Q: What does r²SCAN on HSE06 geometries give for a complex of an aluminum-for-hafnium substitution and a tungsten-for-hafnium substitution in HZO (space group Pc, No. 7) (polar orthorhombic phase, Hf and Zr in alternate (001) planes, charge -2, spin 3/2, about C1 symmetry, nucleus: Zr with 7 O at 2.04 to 2.24 Å, 3.39 Å from the atom with the most spin) (remark: hardly checked against measurements for such a metal; the isotropic part lacks core polarization; in a test radical the isotropic part was over 25% off the all-electron value)?
A: The ⁹¹Zr anisotropic hyperfine coupling constant b (A∥ = a + 2b) is 0.28 MHz.

Task: estimate the rev-vdW-DF2 result for RhF6 on Al/Rh-terminated RhAl(110) with 15.8 preadsorbed Rh atoms per nm² (surface cell area 1.01 nm²) (remark: the surface itself rearranges; the program warned about an electronic state).
Answer: smallest bond length between F of the adsorbate and Rh of the surface 2.04 angstrom and maximum Rh-F bond length within the adsorbate 2.05 angstrom

Task: estimate the rev-vdW-DF2 result for the Langmuir–Hinshelwood step cyclo[C(O)CHCH2CHCHCHCHCH](a) + O(a) → cyclo[C(O)CCH2CHCHCHCHCH](a) + OH(a) over Rh(100) (remark: not checked against measurements).
Answer: energy of reaction with all species adsorbed separately 0.46 eV

Task: estimate the HSE06 on r²SCAN geometries result for a Ga atom (bonded to 4 O and 1 H; to 5 O without the defect; 2.07 Å from the defect) at an O vacancy holding one H (charge +1; as H on metal; the missing O was bonded to 2 In and 2 Ga; nearest metals Ga at 2.1 Å, In at 2.2 Å, Ga at 2.4 Å, In at 2.9 Å and In at 3.4 Å) in a-In-Ga-O (cation ratio In:Ga = 1:1) (remark: such values missed their lab check; a learned potential made the glass; the structure isn't a minimum in HSE06).
Answer: quadrupole interaction constant C_Q of the ⁷¹Ga nucleus 18.1 MHz

Task: estimate the r2SCAN result for interstitial F in a non-crystalline In-Ga-Zn mixed oxide (In:Ga:Zn = 3:2:1 by moles of metal) (charge -1, F as fluoride, bonded to Zn (2.06 Å), Zn (2.16 Å), In (2.58 Å)) (remark: a learned potential made the glass).
Answer: harmonic wavenumber of the highest localised defect vibration (host immobilised) 348 1/cm and net Bader charge of that fluorine atom -0.82 e

Task: estimate the r²SCAN on HSE06 geometries result for a palladium-for-hafnium substitution in monoclinic hafnium oxide (space group P21/c, No. 14) (charge -3, spin 1/2, about C1 symmetry, nucleus: Pd with 4 O at 2.09 to 2.26 Å, part of the defect and with the most spin) (remark: transition-metal guests' couplings missed their lab check; the orbital term is left out, and may be large).
Answer: isotropic hyperfine constant a_iso of palladium-105 171 MHz and b(¹⁰⁵Pd) [A∥ = a + 2b] 40.4 MHz

Task: estimate the r²SCAN+rVV10//rev-vdW-DF2 result for H2 adsorbed on Mo(321) precovered with 7.2 Cl per nm² (1.11 nm² cell) (remark: the same calculation in rev-vdW-DF2 missed its lab check on clean surfaces; it may split as it lands).
Answer: change in adsorption energy relative to the clean surface (positive = weaker binding) 0.23 eV

Task: estimate the r²SCAN+rVV10 result for cubic zinc-blende GaN with 4.17% of the cations substituted by Mg and 4.17% by Ge (no applied stress, one SQS realization with cell contents Ga44Mg2Ge2N48).
Answer: effective coordination number of gallium 4.0, average bond length of Ga 1.944 angstrom, effective coordination number of germanium 4.0, average bond length of Ge 1.878 angstrom, effective coordination number of magnesium 4.0 and average bond length of Mg 2.029 angstrom

Task: estimate the RPBE//rev-vdW-DF2 result for Ta(CH3)3Cl2 adsorbed on Al-terminated Al3Ta(110) precovered with 5.0 C2H5 per nm² (1.4 nm² cell) (remark: the same calculation in rev-vdW-DF2 missed its lab check on clean surfaces).
Answer: energy of adsorption (negative = exothermic) 0.26 eV

Q: What does r²SCAN on HSE06 geometries give for a complex of substitutional indium and substitutional sulfur in germanium (expt. lattice, charge state 0, total spin 1/2, point group ≈ C3v) (remark: the cell is far too small for this state; sensitive to the k-mesh)?
A: The sum of Ge atomic spin populations is 0.94 electrons, the sum of In atomic spin populations is 0.01 electrons and the sum of S atomic spin populations is 0.05 electrons.

Q: What does rev-vdW-DF2 give for an ordered monolayer of the carboxylic acid C9H18O2 (R-COOH → RCOO* + ½ H2, R = octyl) on unmodified palladium (111) (remark: not checked against measurements; r2SCAN+rVV10's magnetism here may be an artefact; a small difference, which magnifies errors)?
A: The incremental reaction energy per added molecule (3.81 → 4.36 nm⁻², negative if exothermic) is -0.6 eV and the incremental reaction energy per added molecule (4.36 → 5.09 nm⁻², negative if exothermic) is -0.6 eV.

Q: What does r²SCAN ΔSCF on r²SCAN+rVV10 geometries give for an O atom (bonded to C, and to Ga of the surface; accepting an H bond from O) of intact adsorbed hexafluoroacetylacetone (enol) on pristine In0.5Ga0.5As (110) facet (adsorbed at an areal density of 0.69/nm²) (remark: its lab check passed, but had no case like this; the alloy is an ordered stand-in)?
A: The O 1s binding energy (referenced to the vacuum level of the adsorbate-free surface, calibrated to one measured line) is 536.28 eV.

Task: estimate the r²SCAN+rVV10 result for the reaction C5H5* + H* → CpH (ligand's removal by adsorbed hydrogen; following CpH → C5H5* + H*) on uncovered Pt(111) surface (1.07 nm² surface cell) (remark: not checked against measurements; its electronic state is in doubt).
Answer: activation barrier 0.96 eV, reverse activation energy from the adsorbed products 0.79 eV and max(Ej − Ei) over all states i and later states j of the reaction path, including the desorbed state 2.82 eV

Q: What does rev-vdW-DF2 give for the surface reaction AlH(CH3)2* → Al(CH3)2* + H* on NiAl (110), Al/Ni-terminated, carrying 2.4 Cp per nm² beforehand (surface cell area 1.64 nm²) (remark: this method puts whole depositions too far uphill; the layer rearranges into a higher form than its reference, and a lower one may exist; the search may have missed a lower arrangement of the layer)?
A: The energy of reaction with all species adsorbed separately is -0.08 eV.

Q: What does HSE06 give for a complex of a cadmium-for-gallium substitution and a manganese-for-gallium substitution in gallium nitride (+1 charge state, spin-1, near-Cs symmetry)?
A: The sum of Cd atomic spin populations is 0.00 electrons, the sum of Ga atomic spin populations is 0.10 electrons, the sum of Mn atomic spin populations is 2.21 electrons and the sum of N atomic spin populations is -0.31 electrons.

Task: estimate the LAK on r²SCAN geometries result for a Ga atom (with a share of the trapped electrons; neighbours O at 1.86, 1.89 and 1.94 Å; nearest metal Ga at 2.48 Å; 1.39 Å from the defect) at an O vacancy with one H 2.1 Å away (charge -1; as H on metal; the missing O was bonded to 2 Ga and 1 Zn; the metals nearest to the vacant site are Ga at 1.4 Å, Ga at 1.4 Å, Zn at 2.1 Å, In at 3.1 Å and Zn at 3.1 Å) in amorphous oxide with a metal composition of In:Ga:Zn = 1:1:2 (remark: such values missed their lab check; a learned potential made the glass; metals trap two of the electrons, and in HSE06 such forms are almost never as stable as charge +1).
Answer: quadrupole interaction constant C_Q of the ⁷¹Ga nucleus -21.5 MHz and EFG asymmetry parameter η 0.28